Computed values

V2CO (R-3m), -1% biaxial strain in the (0001) plane
functional: MACE-MPA-0 (machine-learned potential)
strain-induced change in total energy: 2.084 meV/atom
avg. in-plane stress (+ = tension): -3.162 GPa

Cd6S3Se2Te (Cm), -0.5% uniaxial strain along [100]
functional: PET-OMat-S (machine-learned potential)
strain-induced change in total energy: 0.113 meV/atom
applied uniaxial stress (σ > 0 for tension): -0.238 GPa

ZrSnSe4, sheet, +0.75% biaxial strain in its plane
functional: r2SCAN
strain-induced change in total energy: 1.074 meV/atom
average in-plane stress (tensile positive): 0.566 N/m

MnFePdNi5 (P4/mmm), -2.25% biaxial strain in the (001) plane
functional: PET-OMat-S (machine-learned potential)
strain-induced change in total energy: 7.917 meV/atom
avg. in-plane stress (+ = tension): -5.121 GPa

CsBiO3 (Pm-3m), -1.6% uniaxial strain along [001]
functional: PBEsol
strain-induced change in total energy: 2.609 meV/atom
applied uniaxial stress (σ > 0 for tension): -3.132 GPa

RuFe3Si4 (R3), -0.5% biaxial strain in the (0001) plane
functional: PBE
strain-induced change in total energy: 0.852 meV/atom
avg. in-plane stress (+ = tension): -2.234 GPa

HfSSe (Pm), -1.5% biaxial strain in the (001) plane
functional: PBE+D3(BJ)
strain-induced change in total energy: 5.303 meV/atom
avg. in-plane stress (+ = tension): -2.451 GPa

MgZn3O4 (Cm), +5.4% shear strain between [010] and [100]
functional: PET-MAD-S 1.6 (machine-learned potential)
strain-induced change in total energy: 4.436 meV/atom
shear stress σs: 2.244 GPa